According to GGA-PBEsol, CsPbTlCl₆ (#149) ((112̄0) plane strained biaxially by +2%, remaining dimensions unchanged) has a minimum optical phonon frequency ω_min at the Γ point (imaginary modes negative) of 12.24 cm⁻¹, a direction-averaged optical dielectric constant of 2.993 and an orientationally averaged refractive index in the long-wavelength limit of 1.730.
According to r²SCAN, Sr2IrH5 (I4mm) (+3.6% uniaxial strain along [001], other dimensions held) has a minimum optical phonon frequency ω_min at the Γ point (imaginary modes negative) of 108.3 cm⁻¹.
According to MACE-MPA-0 (machine-learned potential), Ba2TiTaO6 (P4/mmm) has a minimum optical phonon frequency ω_min at the Γ point (imaginary modes negative) of -87.15 cm⁻¹.
At the GGA-PBEsol level, In₂O₃ (#12) shows a minimum optical phonon frequency ω_min at the Γ point (imaginary modes negative) of 63.54 cm⁻¹.
At the PET-OMat-S (machine-learned potential) level, MgCd3S4 (P-43m) (-2.4% biaxial strain in the (001) plane) shows a minimum optical phonon frequency ω_min at the Γ point (imaginary modes negative) of 51.09 cm⁻¹.
At the HSE level, W2Al (P-3m1) shows a minimum optical phonon frequency ω_min at the Γ point (imaginary modes negative) of 165.1 cm⁻¹.
According to GGA-PBEsol, SrAg2Ga (R-3m) (+1.6% uniaxial strain along [1-100], other dimensions held) has a minimum optical phonon frequency ω_min at the Γ point (imaginary modes negative) of 45.15 cm⁻¹.
At the HSEsol level, Ni₃Cu₂Ge (#65) shows a minimum optical phonon frequency ω_min at the Γ point (imaginary modes negative) of 129.1 cm⁻¹.